Calculated properties

L12 Cu3Al by DFT (r2SCAN) => formation energy -0.19 eV/atom; vs experiment: Cu3Al (phase not stated): formation enthalpy = -16.8 kcal/mol (298 K)
Pm-3m MgAg(100) on P312 SrGeTeO6(11-22) by r2SCAN+rVV10 with HSE06 band edges (remark: this method failed a lab check: a barrier's change between two metals on one substrate) => barrier height Φ_Bn 0.414 eV, barrier height Φ_Bp 4.83 eV
MgIn2S4(100)/SrWO4(001) heterointerface by r2SCAN+rVV10 with HSE06 band edges => valence band lineup (MgIn2S4 measured from SrWO4) 1.61 eV, conduction band lineup (MgIn2S4 measured from SrWO4) -1.62 eV
Pd(111)/In(110) interface by r2SCAN+rVV10 => separation work 3.15 J m⁻², shortest nearest-neighbour distance across the interface 2.58 angstrom, interfacial contact potential 1.18 eV
InGaP2(001) [zincblende (100)]/Cu2HgGeS4(001) heterointerface by r2SCAN+rVV10 with HSE06 band edges => valence band lineup (InGaP2 measured from Cu2HgGeS4) 0.990 eV, conduction band lineup (InGaP2 measured from Cu2HgGeS4) 1.69 eV
AgScO2(01-12)/SnTe(100) interface by r2SCAN+rVV10 => separation work 0.631 J m⁻², shortest nearest-neighbour distance across the interface 2.35 angstrom, interfacial dipole -0.483 eV
YIr2(100)/Cu(100) interface by r2SCAN+rVV10 => separation work 3.08 J m⁻², shortest nearest-neighbour distance across the interface 2.42 angstrom, interfacial contact potential 0.202 eV
Pd7Se2(10-1)/WC(10-11) interface, lattice match 3 by r2SCAN+rVV10 => separation work 3.76 J m⁻², shortest nearest-neighbour distance across the interface 2.10 angstrom, interfacial contact potential 0.695 eV
ZnP2(001)/LiC(101) heterointerface, lattice match 2 by r2SCAN+rVV10 with HSE06 band edges => valence band lineup (ZnP2 measured from LiC) 2.63 eV, conduction band lineup (ZnP2 measured from LiC) 0.114 eV
Cu2SnTe3(101)/cubic HfO2(111) contact by r2SCAN+rVV10 with HSE06 band edges (remark: this method failed a lab check: a barrier's change between two metals on one substrate) => barrier height Φ_Bn 1.67 eV, barrier height Φ_Bp 3.76 eV
Fm-3m Ni(111) on P-4m2 CdZnTe2(100) [zincblende (110)] by r2SCAN+rVV10 with HSE06 band edges (remark: this method failed a lab check: a barrier's change between two metals on one substrate) => barrier height Φ_Bn 0.501 eV, barrier height Φ_Bp 1.03 eV
P42/mnm SnO2(100) on Pm-3m Ca3PN(110) by r2SCAN+rVV10 with HSE06 band edges => valence band lineup (SnO2 measured from Ca3PN) -3.12 eV, conduction band lineup (SnO2 measured from Ca3PN) -1.89 eV
wolframite-type ScTaO4 (P2/c, #13) by DFT (r2SCAN) => total magnetic moment per atom 0.00 μB/atom
NiFe2O4(010) [spinel (110)]/BaSnO3(110) interface, lattice match 2 by r2SCAN+rVV10 => separation work 2.91 J m⁻², shortest nearest-neighbour distance across the interface 1.87 angstrom, interfacial dipole 0.416 eV
Ru3Rh on amorphous HfSiO4 by DFT (r2SCAN) (remark: a learned potential made the glass) => separated-electrode WF 4.53 eV, unrelaxed W_sep 1.01 J m⁻²
ScPtSb(100)/Ca4Sb2O(001) heterointerface by r2SCAN+rVV10 with HSE06 band edges => valence band lineup (ScPtSb measured from Ca4Sb2O) 1.39 eV, conduction band lineup (ScPtSb measured from Ca4Sb2O) 0.802 eV
hexagonal CuAlO2(10-10)/ZnGeAs2(100) interface by r2SCAN+rVV10 => separation work 0.753 J m⁻², shortest nearest-neighbour distance across the interface 2.13 angstrom, interfacial dipole -0.338 eV
cubic Sc3SnO (Pm-3m, #221) by DFT (r2SCAN) => incompressibility 108 GPa
P6/mmm ThNi2(10-11) on P6322 CaTa4O11(11-20) by r2SCAN+rVV10 => shortest nearest-neighbour distance across the interface 1.95 angstrom, interfacial dipole -1.44 eV
Zr3TiN (P21/m) by DFT (r2SCAN) => shear modulus 54 GPa, Young's modulus 141 GPa
Os gate on a-Al2O3 by DFT (r2SCAN) (remark: a learned potential made the glass; this method failed a lab check: effective work function on HfO₂) => gate electrode EWF 4.50 eV
Cu(111)/TbZn(111) interface by r2SCAN+rVV10 => separation work 2.94 J m⁻², shortest nearest-neighbour distance across the interface 2.44 angstrom, interfacial contact potential 1.10 eV
CsPbF3(110)/Ag2GeO3(001) heterointerface by r2SCAN+rVV10 with HSE06 band edges => valence band lineup (CsPbF3 measured from Ag2GeO3) 0.663 eV, conduction band lineup (CsPbF3 measured from Ag2GeO3) 2.19 eV
Pm-3m SrTiO3(110) on F-43m LiZnP(110) by r2SCAN+rVV10 with HSE06 band edges => valence band lineup (SrTiO3 measured from LiZnP) -3.04 eV, conduction band lineup (SrTiO3 measured from LiZnP) -1.56 eV
C2/m CuAl(11-2) on Pbam Ca2SnO4(010) by r2SCAN+rVV10 (remark: this method failed a lab check: work of separation) => separation work 2.18 J m⁻²
AgInO2(01-12)/CsH(100) heterointerface by r2SCAN+rVV10 with HSE06 band edges => valence band lineup (AgInO2 measured from CsH) -0.370 eV, conduction band lineup (AgInO2 measured from CsH) -1.97 eV
Ba2SnO4(001)/BiOF(001) interface by r2SCAN+rVV10 => separation work 0.478 J m⁻², shortest nearest-neighbour distance across the interface 2.72 angstrom, interfacial dipole -0.446 eV
GeSb2Te4(0001)/SrV2O6(100) interface by r2SCAN+rVV10 => separation work 0.186 J m⁻², shortest nearest-neighbour distance across the interface 2.85 angstrom, interfacial dipole -1.70 eV
Ag(001) on AlF3(01−12) (rhombohedral trifluoride structure) by r2SCAN+rVV10 with HSE06 band edges => barrier height Φ_Bn 1.97 eV
RuB2(100)/PbF2(111) interface by r2SCAN+rVV10 => shortest nearest-neighbour distance across the interface 1.44 angstrom, interfacial dipole 1.16 eV
ZrSi2(001)/SrGa4O7(100) interface, lattice match 2 by r2SCAN+rVV10 (remark: this method failed a lab check: work of separation) => separation work 1.83 J m⁻²
Ga2AsP(112) [zincblende (110)]/Cu3TaS4(110) heterointerface by r2SCAN+rVV10 with HSE06 band edges => valence band lineup (Ga2AsP measured from Cu3TaS4) 1.05 eV, conduction band lineup (Ga2AsP measured from Cu3TaS4) -0.0352 eV